First-principles data

Within HSE06+D3(BJ), monoclinic C6H2I4 (P2_1/c) (remark: doubtful) is found to have a mean electron mass of 1.13 m_e.

Within r2SCAN+D3(BJ), monoclinic C6H10O6 (C2) (external pressure of 6 GPa) (remark: doubtful) is found to have a mean electron mass of 5.26 m_e.